The (100) surface of Zr2AuGe2 (space group P4/mbm) (10.2 Å film) was studied in GGA-PBEsol, where its density of electronic states g(E) within roughly 0.2 eV on either side of the Fermi level equals 0.695 states/eV per atom.
The (100) surface of La5InSe4 (space group I4/m) (9.7 Å film) was studied in BEEF-vdW, where its density of electronic states g(E) within roughly 0.2 eV on either side of the Fermi level equals 0.699 states/eV per atom.
Within GGA-PBEsol, SnGe2 (space group Imma) is found to have a density of electronic states g(E) within roughly 0.2 eV on either side of the Fermi level of 0.096 states/eV per atom.
NdCuSi(11-20) (space group P63/mmc) (4.1 Å film) was studied in PBEsol+SOC, where its density of electronic states g(E) within roughly 0.2 eV on either side of the Fermi level equals 2.034 states/eV per atom, its largest on-site spin moment equals 3.012 μ_B and its magnitude of the largest atomic orbital magnetic moment equals 2.073 μ_B.
Within r²SCAN, the (100) surface of ScRhSi3 (space group Cmmm) (3.9 Å film) is found to have a density of electronic states g(E) within roughly 0.2 eV on either side of the Fermi level of 0.569 states/eV per atom.
Within LDA (VWN), a 2D form of NiTeS (space group P3m1) (1 layer) is found to have a density of electronic states g(E) within roughly 0.2 eV on either side of the Fermi level of 0.652 states/eV per atom.
ZrNbRu2 (space group Fm-3m) was studied in vdW-DF-C09, where its density of electronic states g(E) within roughly 0.2 eV on either side of the Fermi level equals 0.972 states/eV per atom and its Fermi-surface average of vF equals 3.501 10⁵ m/s.
The (100) surface of Cu8As (space group I4/mmm) (7.7 Å film) was studied in GGA-PBEsol, where its density of electronic states g(E) within roughly 0.2 eV on either side of the Fermi level equals 0.235 states/eV per atom.
A sheet of Ag2RhCl6 (space group R-3) (1 layer) was studied in r2SCAN+D3(BJ)-ATM+SOC, where its density of electronic states g(E) within roughly 0.2 eV on either side of the Fermi level equals 1.306 states/eV per atom.
Ta3W2Mo2(010) (space group P-1) (17.9 Å film) was studied in HSE, where its density of electronic states g(E) within roughly 0.2 eV on either side of the Fermi level equals 0.569 states/eV per atom.
SrSnS2F (space group P4/nmm) was studied in SCAN+rVV10, where its density of electronic states g(E) within roughly 0.2 eV on either side of the Fermi level equals 0.175 states/eV per atom.
SrAg2Al2(100) (space group I4/mmm) (6.5 Å film) was studied in LDA, where its density of electronic states g(E) within roughly 0.2 eV on either side of the Fermi level equals 0.491 states/eV per atom.